TiPt2 in Immm | PET-MAD-S 1.6 (machine-learned potential) | V/N: 15.3 Å³/atom
B7NP6 in I-4m2 | LDA | V/N: 10.5 Å³/atom
SrLa2ZnO5 in I4/mcm | r²SCAN+D3(BJ)-ATM | V/N: 14.7 Å³/atom
lithium auride (LiAu) in P4/mmm, 3 + 3 superlattice | PBEsol | V/N: 16.3 Å³/atom
Mo3S3Se2Te in Cm | r²SCAN+rVV10 | V/N: 20.3 Å³/atom
MnNi4 in I4/m | MACE-MPA-0 (machine-learned potential) | V/N: 11.3 Å³/atom
FePt4Ni4 in I4/mmm | HSE06 (remark: doubtful) | V/N: 13.3 Å³/atom
LuGeNO2 in Imma | HSE06 | V/N: 10.5 Å³/atom
AgAlSTe in Cc | rev-vdW-DF2 | V/N: 26.0 Å³/atom
AgAuAl2O4 in P-6m2, at 2.5 GPa | r2SCAN | V/N: 10.9 Å³/atom
Cs4Ca2MgZnAs4 in I-42m | PET-OMat-S (machine-learned potential) | V/N: 34.1 Å³/atom
VW3CN3 in Pmm2 | r²SCAN+SOC | V/N: 9.8 Å³/atom